First-principles data

Within r2SCAN, the (112) Ca2Pt surface (Pnma) is found to have a surface energy of 0.73 J/m².